First-principles data

1. RuRh2Pd (R-3m), (11-20) surface, 4.0 Å film: hybrid DFT (HSE06) (remark: doubtful: it includes the strain energy of another functional's geometry) surface energy 2.30 J/m2
2. Li4OBr2 (#139), (100)-oriented surface, 3.9 Å film: rMS-RPBEl (remark: doubtful: it includes the strain energy of another functional's geometry) surface energy 0.22 J/m2
3. Zr5Ru4Cu (P4/mmm), (101) surface, 12.6 Å film: DFT-PBEsol surface energy 2.63 J/m2
4. CaY2O2 (#139), (100)-oriented surface, 5.8 Å film: DFT-PBEsol surface energy 0.80 J/m2
5. V2CS (R-3m), (11-20) surface, 4.6 Å film: DFT (LDA) (remark: doubtful: it includes the strain energy of another functional's geometry) surface energy 2.47 J/m2
6. YAuSi (#186), (11-20)-oriented surface, 8.5 Å film: optB88-vdW surface energy 1.62 J/m2
7. IrSbAs (#14), (010)-oriented surface, 9.5 Å film: r²SCAN+D3(BJ)-ATM surface energy 1.51 J/m2
8. Ti6MoCo5 (#71), (001)-oriented surface, 12.6 Å film: MACE-MPA-0 (machine-learned potential) surface energy 2.07 J/m2
9. SrMgGa4 (#187), (11-20)-oriented surface, 11.0 Å film: DFT-PBEsol surface energy 0.79 J/m2
10. Pd6AlSn2 (P-62m), (10-10) surface, 12.1 Å film: SG4 (remark: doubtful: it includes the strain energy of another functional's geometry) surface energy 1.45 J/m2
11. Ca2Cu3Ga (#194), (10-10)-oriented surface, 4.6 Å film: r²SCAN+D3(BJ) (remark: doubtful: it includes the strain energy of another functional's geometry) surface energy 1.04 J/m2
12. V4W5 (#12), (010)-oriented surface, 8.6 Å film: optB88-vdW (remark: doubtful: it includes the strain energy of another functional's geometry) surface energy 3.12 J/m2
13. In3Ga2As5 (#5), (100)-oriented surface, 4.7 Å film: DFT (LDA) (remark: doubtful: it includes the strain energy of another functional's geometry) surface energy 1.02 J/m2
14. Au5Cu4Ga2 (#12), (001)-oriented surface, 9.6 Å film: SevenNet-l3i5 (machine-learned potential) surface energy 0.69 J/m2
15. PuPd2Si2 (I4/mmm), (100) surface, 4.0 Å film: DFT (r2SCAN) (remark: not the ground state) surface energy 1.50 J/m2
16. RbSb2Se4 (#2), (001)-oriented surface, 9.3 Å film: optPBE-vdW (remark: doubtful: it includes the strain energy of another functional's geometry) surface energy 0.29 J/m2
17. Zr2ZnN (R-3m), (11-20) surface, 9.8 Å film: r²SCAN+SOC (remark: doubtful: it includes the strain energy of another functional's geometry) surface energy 1.90 J/m2
18. BaGa3Al (#107), (100)-oriented surface, 6.8 Å film: rev-vdW-DF2 (remark: doubtful: it includes the strain energy of another functional's geometry) surface energy 0.82 J/m2
19. YAlCO (#166), (11-20)-oriented surface, 6.9 Å film: N12 (remark: doubtful: it includes the strain energy of another functional's geometry) surface energy 1.72 J/m2
20. YZn4Ga2 (Cmmm), (100) surface, 10.1 Å film: DFT (r2SCAN) surface energy 1.21 J/m2
21. AuAgIn4 (#123), (101)-oriented surface, 11.3 Å film: hybrid DFT (HSE06) (remark: doubtful: it includes the strain energy of another functional's geometry) surface energy 0.62 J/m2
22. In2SnMoO8 (Cmmm), (010) surface, 10.4 Å film: DFT-PBEsol surface energy 0.33 J/m2
23. Y3Ru2Zn (#123), (110)-oriented surface, 9.6 Å film: HISS (remark: doubtful: it includes the strain energy of another functional's geometry) surface energy 1.54 J/m2
24. LaRhCuZn (#160), (11-20)-oriented surface, 6.4 Å film: r²SCAN+SOC (remark: doubtful: it includes the strain energy of another functional's geometry) surface energy 1.19 J/m2